| formula | symmetry | case | theory | result | lab value |
|---|---|---|---|---|---|
| AuVO3 | #148 | - | r2SCANh | calculated lowest direct band-gap energy E_dir 1.352 eV; median photon energy hν for optical transitions 3.862 eV | - |
| NaAlAsH | #186 | - | HSE06 hybrid DFT | calculated lowest direct band-gap energy E_dir 3.377 eV | - |
| CdTe | P42/mnm | - | r2SCAN meta-GGA | calculated lowest direct band-gap energy E_dir 1.384 eV | CdTe (zincblende, F-43m): band gap = 1.56 eV (300 K) |
| C3H3BrN2S3 | #11 | (001) plane strained biaxially by -1.5% | r2SCAN+D3(BJ) | hole eff. mass (directional harmonic avg.) 2.468 m₀ | - |